{"compound": "IGZO", "space_group": "R3m, #160", "system": "point defect N(O), ordered model, O site coordinated by 3 Ga and 1 Zn, charge state -1", "method": "HSE06", "remark": "its small supercell probably lowers the symmetry", "distance from N to Ga (the 3 nearest Ga) [Å]": 1.87, "stretching force constant between N and Ga (the 3 nearest Ga) [eV/Å²]": 12.6, "distance from N to Zn (the nearest Zn) [Å]": 2.29, "stretching force constant between N and Zn (the nearest Zn) [eV/Å²]": -0.2}
{"compound": "cubic gallium monophosphide", "system": "point defect N(P), charge-neutral", "method": "PBEsol", "distance from N to Ga (the 4 nearest Ga) [Å]": 2.07, "stretching force constant between N and Ga (the 4 nearest Ga) [eV/Å²]": 4.4}